First-principles data

The reaction Cu(dmap)2 → Cu(dmap)* + dmap* (Cu(dmap)2 = bis(1-dimethylamino-2-propoxo)copper) on bare TiN(100) (1.78 nm² cell, gas at 10 Pa) was studied in transition-state theory on optB88-vdW//r2SCAN+rVV10 (remark: r2SCAN+rVV10 missed its lab check on sticking probabilities; a higher saddle may lie on the way; a lower path may exist; a structure isn't fully relaxed), where its log10 of the back-reaction rate constant in s⁻¹ at 250 °C equals 8.2.